DFT results

As measured, Ag (Fm-3m) has a shear modulus of 28 GPa (single crystal), a Young's modulus of 81 GPa, a C11 of 120 GPa (fcc, single crystal, 298 K) and a C12 of 89.7 GPa (fcc, single crystal, 298 K). Within PBEsol, Ag is found to have a density of states N(E) averaged over approximately E_F ± 0.2 eV of 0.262 states/eV per atom, a Fermi velocity averaged over the Fermi surface of 14.20 10⁵ m/s, a Hill-averaged shear modulus G_H of 36.13 GPa, a polycrystalline Young's modulus (Hill) of 98.45 GPa, an elastic stiffness c11 of 145.0 GPa and an elastic stiffness c12 of 106.5 GPa.
Within LDA, FeCoSi4 (space group R-3m) (biaxially strained by -2.4% in the (0001) plane) is found to have a density of states N(E) averaged over approximately E_F ± 0.2 eV of 0.581 states/eV per atom.
Within PBE, LaCoO2Se (space group Pmm2) is found to have a density of states N(E) averaged over approximately E_F ± 0.2 eV of 0.586 states/eV per atom.
Within r²SCAN, HfTiTaN3 (space group P3m1) is found to have a density of states N(E) averaged over approximately E_F ± 0.2 eV of 0.360 states/eV per atom.
TiNbS4 (space group Cmmm) was studied in LDA, where its density of states N(E) averaged over approximately E_F ± 0.2 eV equals 0.477 states/eV per atom.
Cr6CdGe (space group Pm-3) (+1.6% biaxial strain parallel to (001), zero out-of-plane strain) was studied in PBEsol, where its density of states N(E) averaged over approximately E_F ± 0.2 eV equals 0.713 states/eV per atom, its E_strained − E_unstrained equals 8.943 meV/atom and its average in-plane stress (σ_xx + σ_yy)/2 (tensile > 0) equals 7.212 GPa.
Within PBE+D3(BJ), TiReS3Se (space group P3m1) is found to have a density of states N(E) averaged over approximately E_F ± 0.2 eV of 0.642 states/eV per atom.
Co2Ni2SiGe (space group P3m1) (at 2.5 GPa) was studied in PBEsol, where its density of states N(E) averaged over approximately E_F ± 0.2 eV equals 0.753 states/eV per atom, its spin polarization near E_F equals -5.14 % and its highest spin moment of any atom equals 0.073 μB.
ordered Ru2Ge0.5Si0.5 (space group P-6m2) was studied in r²SCAN, where its density of states N(E) averaged over approximately E_F ± 0.2 eV equals 0.870 states/eV per atom, its spin polarization near E_F equals -48.40 % and its highest spin moment of any atom equals 1.141 μB.
PtNi3Al4 (space group R3) was studied in AM05 (remark: doubtful), where its density of states N(E) averaged over approximately E_F ± 0.2 eV equals 0.255 states/eV per atom.
Within PBEsol, Pb2SrIrO6 (space group Fm-3m) (remark: doubtful) is found to have a density of states N(E) averaged over approximately E_F ± 0.2 eV of 0.590 states/eV per atom.
RhCoAl2 (space group P4/mmm) was studied in PBEsol, where its density of states N(E) averaged over approximately E_F ± 0.2 eV equals 0.369 states/eV per atom, its Fermi velocity averaged over the Fermi surface equals 3.478 10⁵ m/s, its spin polarization near E_F equals 20.13 % and its highest spin moment of any atom equals 0.227 μB.
TiMoN2 (space group P-6m2) (+1.6% biaxial strain parallel to (0001), zero out-of-plane strain) was studied in PBE, where its density of states N(E) averaged over approximately E_F ± 0.2 eV equals 0.365 states/eV per atom, its Fermi velocity averaged over the Fermi surface equals 1.945 10⁵ m/s, its E_strained − E_unstrained equals 11.49 meV/atom and its average in-plane stress (σ_xx + σ_yy)/2 (tensile > 0) equals 11.29 GPa.
MgZr2N3Br (space group P4/mmm) (fixed MgZr2N3I cell) was studied in BLYP, where its density of states N(E) averaged over approximately E_F ± 0.2 eV equals 0.297 states/eV per atom.
LuPd2Si2 (space group I4/mmm) was studied in SCAN, where its density of states N(E) averaged over approximately E_F ± 0.2 eV equals 0.484 states/eV per atom.
Within AM05, Na6CS (space group R-3m) is found to have a density of states N(E) averaged over approximately E_F ± 0.2 eV of 0.162 states/eV per atom.
CoPtSi2 (space group Pmc21) was studied in vdW-DF-cx, where its density of states N(E) averaged over approximately E_F ± 0.2 eV equals 0.226 states/eV per atom.
TiTaAl4 (space group Amm2) was studied in LDA, where its density of states N(E) averaged over approximately E_F ± 0.2 eV equals 0.407 states/eV per atom.
Within PBE, SrSm (space group R-3m) (fixed CaSm cell) is found to have a density of states N(E) averaged over approximately E_F ± 0.2 eV of 4.131 states/eV per atom, a Fermi velocity averaged over the Fermi surface of 0.994 10⁵ m/s, a spin polarization near E_F of 76.70 % and a highest spin moment of any atom of 5.682 μB.
HfZrTiN3 (space group Imm2) (-1% biaxial strain in the (001) plane) was studied in PBE, where its density of states N(E) averaged over approximately E_F ± 0.2 eV equals 0.390 states/eV per atom, its E_strained − E_unstrained equals 3.738 meV/atom and its average in-plane stress (σ_xx + σ_yy)/2 (tensile > 0) equals -5.240 GPa.
CoAuSi2 (space group Pmn2_1) (uniaxially strained by -3.6% along [100], zero transverse strain) was studied in PBEsol, where its density of states N(E) averaged over approximately E_F ± 0.2 eV equals 0.359 states/eV per atom.
As measured, unstrained MnSi (cubic B20, P213) has an ordered moment of 0.4 μB (for Mn, helimagnetic ordered state). B20 MnSi (-1.2% uniaxial deformation along [110]) was studied in PBEsol, where its density of states N(E) averaged over approximately E_F ± 0.2 eV equals 0.687 states/eV per atom, its spin polarization near E_F equals -35.88 %, its highest spin moment of any atom equals 0.960 μB, its E_strained − E_unstrained equals 1.993 meV/atom and its uniaxial stress σ (positive in tension) equals -4.595 GPa.
Within PBE, ErNi4Ag (space group F-43m) (remark: doubtful) is found to have a density of states N(E) averaged over approximately E_F ± 0.2 eV of 2.601 states/eV per atom and a spin polarization near E_F of -72.11 %.
Within LDA, Al4AsN3 (space group Cm) is found to have a density of states N(E) averaged over approximately E_F ± 0.2 eV of 0.052 states/eV per atom.